Simulation summary

At the DFT-PBEsol level, a (10-10)-oriented film of tungsten mononitride (thickness of about 8 Å, with substitution of the outermost W by Ta) shows a calculated band gap of 0.0 eV.
According to HSE06@PBE, a (100)-oriented surface of Zn6SeTe5 [C2, #5] (6.4 Å thick layer) has an electron affinity (EA) of 3.5 eV.
According to DFT-PBEsol, the (10-10) surface of wurtzite LiBr [P63mc] (10.7 Å film) has an ionization energy of 7.1 eV.
At the DFT (r2SCAN) level, a (11-20)-oriented surface of PtSeTe [P3m1, #156] (3.9 Å thick layer) shows an ionization energy of 4.5 eV.
At the DFT-PBE level, the (100) surface of Ru2GeSi [P21] (19.2 Å film) shows a surface energy γ of 1.8 J/m².
At the DFT-PBE level, a (0001)-oriented surface of D019 Mg0.25Cd0.75 (12.6 Å thick layer) shows a surface energy γ of 0.3 J/m².
At the DFT-PBE level, Pb substituting for Ga (PbGa) in ScIn2GaO6 (scandium indium gallium oxide) [R3, #146] (substitution level 1/4) shows a maximum local spin moment of 0.119 Bohr magnetons.
According to DFT-PBEsol, the (001) surface of Nb5Se2S2 [C2/m] (20.8 Å film) has a D(E) averaged from about 0.2 eV below to about 0.2 eV above EF of 0.581 states/eV per atom.
At the DFT-PBEsol level, intermetallic PdCd3 [Pm-3m, #221] shows a formation enthalpy of -0.2 eV per atom.
In the lab, Si0.5Ge0.5 (alloy, amorphous) shows an optical gap of 1.43 eV (film, hydrogenated a-Si,Ge:H, about 50 at.% Ge, magnetron sputtered, Tauc plot). According to GFN1-xTB (tight binding), Al substituting for Si (AlSi) in ordered Si0.5Ge0.5 [P3m1, #156] (substitution level 1/18) has a calculated largest gap near EF of 0.381 eV and a calculated occupied-unoccupied gap of 0.000 eV.
At the PET-OMAD-S (machine-learned potential) level, full-Heusler LiPd2Ge shows a V/N of 13 Å³ per atom.
According to r²SCAN+D3(BJ), a (010)-oriented surface of aluminum niobate [Pbcn, #60] (16.9 Å thick layer) has an electron affinity (EA) of 4.0 eV.
According to DFT-PBEsol, a (010)-oriented surface of ordered Hf0.5Zr0.5O2 [Pc, #7] (5.2 Å thick layer) has an electron affinity (EA) of 3.5 eV.
According to MACE-MPA-0+D3(BJ) (machine-learned potential), TiSiO4 [I41md] has a ΘD (elastic) of 920.4 K.
At the SevenNet-l3i5+D3(BJ) (machine-learned potential) level, Ba2SrPbF4Cl2I2 [Pm, #6] shows a bulk modulus K of 34 GPa.
According to DFT-PBE, a (100)-oriented surface of ZrNiSi2 (zirconium nickel silicide) [Pmn21, #31] (3.9 Å thick layer) has a mean nearest-neighbor separation of 2.428 Å, a distance between the top and bottom atomic planes of the slab of 2.317 Å and a shortest interatomic distance of 2.306 Å.